DFT results

Calculations on the (22$\bar{1}$)/(001) asymmetric tilt interface between two fcc Au grains in the Σ3 misorientation about [1$\bar{1}$0] with PBEsol + Landauer transport (remark: the same calculation in r2SCAN missed its lab check) yield a resistance-area product of 0.208 fΩ m², an average electron reflection coefficient, incident from the (22$\bar{1}$) grain of 15.6 %, an average electron reflection coefficient, incident from the (001) grain of 15.0 % and a Landauer G/A of 0.7353 ×10¹⁵ S/m².
With ωB97M-V/SMD//B3LYP-D4 with no outer waters, we obtain for the [Mn(NH$_{3}$)$_{3}$(H$_{2}$O)$_{3}$]²⁺ complex in water (octahedral coordination, spin sextet) an E(HOMO) of -9.130 eV, a LUMO energy (may be a diffuse state) of 0.427 eV, a solvation energy from a continuum solvent model of -820.7 kJ mol⁻¹ and a μ (center-of-mass origin) of 3.13 D.